First-principles data

## LaIrSi [No. 198]
r²SCAN results
formation energy: -1.1 eV per atom